Simulation summary

When Pb2Ir2O5 in P4/mmm is calculated with PW91, the DOS within ~0.2 eV of E_F is 0.668 states/eV per atom.
We ran DFT-PBE on rhombohedral CaF6Sn in R-3, No. 148 and found that its density is 3.055 g/cm³, its average distance from each atom to its closest neighbor is 2.034 angstrom, its cell length a is 5.886 angstrom, its lattice parameter c is 14.82 angstrom and its mean bond length between the Ca site and its 6 nearest neighbours is 2.274 angstrom.